At the r²SCAN level, Ba5GeO3 in Cmcm shows a bulk modulus B_0 of 43 GPa.
According to r2SCAN+U, TlSr2CoO5 (thallium strontium cobalt oxide) in P4/mmm has a ΔH_f of -1.99 eV per atom.
According to r2SCAN+rVV10, BF10NbPb in P1 has a magnetic moment of 0.00 Bohr magnetons per atom.
According to GW (G0W0@HSE06), RbTlTeBr6 in F-43m (start: HSE06) has a calculated band gap E_g of 3.25 eV.